Calculated properties

Ti5TaIr2 (space group P-4m2) | r2SCAN | formation energy -0.61 eV per atom
DyCo2In (space group Pmma) | r2SCAN | resistivity × MFP, worst axis 78.6 ×10⁻¹⁶ Ω m²
triclinic Ag₂O₁₁Te₄ (space group P1̄, triclinic) | r2SCAN | closest Te–O contact distance 1.89 Å | closest Ag–O contact distance 2.43 Å
tetragonal LaSbSc (space group P4/nmm, tetragonal) | r²SCAN+rVV10 | average interband ε₂ between 800 and 2500 nm 20